gas-phase dissociative ionization e⁻ + FeCpMe(CO)2 → FeCpMe(CO) + CO⁺ + 2 e⁻; r²SCAN-D4//ωB97X-D3(BJ) (remark: not checked against measurements); reaction threshold energy from thermochemistry at 0 K 15.68 eV
gas-phase ion-pair formation e⁻ + TePhCl → TeCl⁻ + Ph⁺ + e⁻; CCSD(T)//ωB97X-D3(BJ) (remark: not checked against measurements); reaction threshold energy from thermochemistry at 0 K 8.64 eV
gas-phase dissociative electron attachment e⁻ + Co(CO)2(NO)(py) → Co(CO)2(py) + NO⁻, py: pyridine; r²SCAN-D4//ωB97X-D3(BJ) (remark: not checked against measurements); reaction threshold energy from thermochemistry at 0 K 2.22 eV
gas-phase ion-pair formation e⁻ + SbMe2(NEtMe) → SbMe2⁻ + NEtMe⁺ (rearranged) + e⁻; B2GP-PLYP-D3(BJ)//ωB97X-D3(BJ) (remark: not checked against measurements); reaction threshold energy from thermochemistry at 0 K 6.60 eV
gas-phase dissociative electron attachment e⁻ + Fe(acac)3 → Fe(acac)2 + acac⁻, acac: acetylacetonato; PBE0-D3(BJ)//ωB97X-D3(BJ) (remark: not checked against measurements); reaction threshold energy from thermochemistry at 0 K -0.61 eV
gas-phase dissociative ionization e⁻ + Mo(vtms)(CO)4 → Mo(vtms)(CO)3⁺ + CO + 2 e⁻, vtms: vinyltrimethylsilane; r²SCAN-D4//ωB97X-D3(BJ) (remark: not checked against measurements; a structure keeps a stray imaginary mode); reaction threshold energy from thermochemistry at 0 K 8.67 eV
gas-phase ion-pair formation e⁻ + SbMe2Ph → SbMePh⁺ + CH3⁻ + e⁻; B2GP-PLYP-D3(BJ)//ωB97X-D3(BJ) (remark: not checked against measurements); reaction threshold energy from thermochemistry at 0 K 9.43 eV
gas-phase dissociative electron attachment e⁻ + GaCl(NEt2) → Ga(NEt2) + Cl⁻; CCSD(T)//ωB97X-D3(BJ) (remark: not checked against measurements); reaction threshold energy from thermochemistry at 0 K -1.08 eV
the gas-phase dissociative ionization e⁻ + MgCpCl → MgCp + Cl⁺ + 2 e⁻; r²SCAN-D4//ωB97X-D3(BJ) (remark: not checked against measurements); reaction threshold energy from thermochemistry at 0 K 17.87 eV
the gas-phase dissociative ionization e⁻ + SiCl(NMe2) → SiCl + NMe2⁺ (rearranged) + 2 e⁻; PBE0-D3(BJ)//ωB97X-D3(BJ) (remark: not checked against measurements); reaction threshold energy from thermochemistry at 0 K 9.79 eV
gas-phase dissociative ionization e⁻ + MgPhCl → MgPh + Cl⁺ + 2 e⁻; B2GP-PLYP-D3(BJ)//ωB97X-D3(BJ) (remark: not checked against measurements); reaction threshold energy from thermochemistry at 0 K 17.65 eV
gas-phase dissociative electron attachment e⁻ + InMe2(NMe3) → InMe(NMe3) + CH3⁻; CCSD(T)//ωB97X-D3(BJ) (remark: not checked against measurements); reaction threshold energy from thermochemistry at 0 K 1.23 eV